Simulation summary

## rhombohedral Cs3V4F12 (space group R3m)
r2SCAN+U results
remark: the magnetic order is undecided
magnetic moment per atom: 0.00 μB/atom

## rhombohedral Si3Br7 (space group R-3)
r2SCAN+rVV10 results
magnetic moment per atom: 0.00 μB/atom

## cubic Cs2AgLaCl6 (space group Fm-3m)
r2SCAN+rVV10 results
magnetic moment per atom: 0.00 μB/atom

## BaSr3CaO5 (space group I4mm)
r2SCAN+rVV10 results
magnetic moment per atom: 0.00 μB/atom

## CsSbSe3 (space group P-1)
optB86b-vdW results
magnetic moment per atom: 0.00 μB/atom

## α′-FeCo
PBE results
magnetic moment per atom: 2.27 μB/atom
experiment: saturation moment per atom = 2.42 μB (ordered alloy)

## trigonal Na2BaPt2 (space group P-3m1)
PBE results
magnetic moment per atom: 0.00 μB/atom

## orthorhombic CdMnV2O6 (space group Amm2)
r2SCAN+U results
magnetic moment per atom: 0.70 μB/atom

## trigonal Ba3MgPa2O9 (space group P-3m1)
r²SCAN results
magnetic moment per atom: 0.00 μB/atom

## monoclinic Li2CdF4 (space group P21/c)
r²SCAN results
magnetic moment per atom: 0.00 μB/atom

## chalcopyrite TlCuS2
r²SCAN results
magnetic moment per atom: 0.00 μB/atom

## tetragonal Na2HgO2 (space group I4/mmm)
PBE results
magnetic moment per atom: 0.00 μB/atom

## gamma-ZnCl2
r²SCAN results
magnetic moment per atom: 0.00 μB/atom

## monoclinic Si(TeO3)2 (space group P21/c)
PBE results
magnetic moment per atom: 0.00 μB/atom

## CaSi2CN2 (space group Cmc21)
r²SCAN results
magnetic moment per atom: 0.00 μB/atom

## orthorhombic YbBiO4 (space group Fddd)
r²SCAN results
remark: the magnetic order is undecided
magnetic moment per atom: 0.00 μB/atom

## monoclinic Ba4Bi2S (space group P21/c)
PBE results
magnetic moment per atom: 0.00 μB/atom

## rhombohedral Np3Os4Pt5 (space group R3m)
PBE results
magnetic moment per atom: 0.78 μB/atom

## Mn2As2O7 (space group P-31m)
r²SCAN results
magnetic moment per atom: 0.00 μB/atom

## orthorhombic WFeP (space group Pnma)
r²SCAN results
remark: the magnetic order is undecided
magnetic moment per atom: 0.00 μB/atom

## tetragonal HfFe2P (space group I4/mmm)
r²SCAN results
magnetic moment per atom: 0.00 μB/atom

## Cd2SnBi3 (space group C2/m)
r²SCAN results
magnetic moment per atom: 0.00 μB/atom

## orthorhombic K2TlCl3 (space group Cmmm)
r2SCAN+rVV10 results
magnetic moment per atom: 0.00 μB/atom

## monoclinic NiFe3O6 (space group P21)
r2SCAN+U results
magnetic moment per atom: 0.00 μB/atom

## monoclinic Na2FeTiO4 (space group P2/m)
r²SCAN results
remark: the magnetic order is undecided
magnetic moment per atom: 0.00 μB/atom

## KNaTe (space group Pnma)
r2SCAN+rVV10 results
magnetic moment per atom: 0.00 μB/atom

## CsCuZrSe3 (space group Cmcm)
HSE06 results
magnetic moment per atom: 0.00 μB/atom

## BaMn2Sb2 (space group I4/mmm)
r²SCAN results
magnetic moment per atom: 0.00 μB/atom

## A15 Mo3Ge
r²SCAN results
magnetic moment per atom: 0.00 μB/atom

## Ni3UO6 (space group P-1)
r2SCAN+rVV10 results
magnetic moment per atom: 0.00 μB/atom

## monoclinic RbAgF5 (space group P21)
r²SCAN results
magnetic moment per atom: 0.00 μB/atom

## rhombohedral Mn2TiIrO6 (space group R3)
r2SCAN+U results
magnetic moment per atom: 0.90 μB/atom